Formula	Case	Method	Remark	C_Q(¹⁷O) [MHz]
amorphous InGaZnO4 (cooled at 3 K/ps)	O atom (bonded to 3 In and 1 Ga at 1.89 to 2.28 Å), defect-free, quenched sample 2	r2SCAN with semicore states	such values missed their lab check; a learned potential made the glass	-2.47